Simulation summary

crystal, symmetry, functional, calculated E_g (direct) [eV], experimental value
germanium diselenide, "Fdd2, #43", PBE0@PBE, 3.034, GeSe2 (P21/c): band gap 2.5 eV (crystalline)